Computed values

rev-vdW-DF2//r²SCAN+rVV10 gives the reaction NH2* + Si(OH)(OtBu)3 → C12H27O4Si* + NH3 (Si(OH)(OtBu)3 = tris(tert-butoxy)(hydroxy)silane) on amorphous Si<sub>3</sub>N<sub>4</sub> with 4.3×10¹⁴ cm⁻² NH<sub>2</sub> and 4.3×10¹⁴ cm⁻² NH (1.16 nm² of surface per supercell) (remark: not checked against measurements; its edge-sharing tetrahedra may be unusually reactive; one patch of a glass that a learned potential made; the slab has a lower form) a ΔE, separated reactants → separated products of -1.35 eV and an overall reaction energy, separated reactants to separated products (annealed surface) of -1.55 eV. r²SCAN+rVV10 gives a Br atom (bonded to Hf; one of 4 alike) of gaseous hafnium tetrabromide (HfBr4) (isolated molecule) a d_Br-Hf of 2.45 angstrom. HISS gives F_O in amorphous In-Zn oxide (In:Zn = 5:1) (on a threefold O site with In neighbors at 2.10, 2.11 and 2.15 Å in the pristine host, Fermi energy at the conduction band edge, with respect to ½F<sub>2</sub> and ½O<sub>2</sub>) (remark: a learned potential made the glass; not checked against measurements; one site in one model; may include the glass's own relaxation; the ion has left its site, so it's more like an interstitial near a neutral vacancy; in a larger cell the conduction band may take its electrons) a defect formation energy E^f[X^q] for q = -1 of 0.85 eV. PBEsol on rescaled r²SCAN geometries gives H bound to the Al vacancy in cubic AlRh (Pm-3m) (H with 2 Rh and 1 Al neighbors, including Al vacancy formation, chemical potentials from gaseous H<sub>2</sub> for H and the pure element for Al) (remark: not checked against measurements) a solution energy without ZPE correction of 2.35 eV and a solution energy E<sub>sol</sub> with r²SCAN ZPE of 2.38 eV. r2SCAN gives a vacancy of Hf in HfO2 (Pca21) (net spin 0 μB at charge -2 and 1 μB at charge -3, in a metastable form at charge -3) (remark: one charge is never the lowest (negative U); from an extrapolated curve; such values missed their lab check) a relaxation energy in charge state -2, from the equilibrium geometry of charge state -3 of 1.65 eV and a relaxation energy in charge state -3, from the equilibrium geometry of charge state -2 of 4.26 eV. rev-vdW-DF2//r²SCAN+rVV10 gives the reaction Ge2H6 → GeH2(GeH3)* + H* on bare Ge(100) in the p(2×2) buckled-dimer reconstruction (1.28 nm² of surface per supercell) (remark: r2SCAN+rVV10 missed its lab check on barriers; a lower path may exist) a ΔE‡ (from the adsorbed state) of 0.49 eV and an apparent activation energy relative to the separated reactants of -0.01 eV. B2GP-PLYP-D3(BJ)//ωB97X-D3(BJ) predicts that the gas-phase dissociative ionization e⁻ + HfCl(NMe2) → HfCl + NMe2⁺ + 2 e⁻ (remark: not checked against measurements; the spin-orbit correction may lower a closed shell slightly too much; spin-contaminated; a ground state's spin is unsure; the ion is taken intact, though it has a lower isomer) has a thermodynamic threshold energy at 0 K of 13.05 eV. optB88-vdW//rev-vdW-DF2 gives N(CH<sub>3</sub>)<sub>2</sub>(ads) → CH<sub>3</sub>NCH<sub>2</sub>(ads) + H(ads) on HfSi(210) (Si termination, b < c < a setting) (remark: the same calculation in rev-vdW-DF2 missed its lab check) a reaction barrier measured from the adsorbed reactant of 0.95 eV.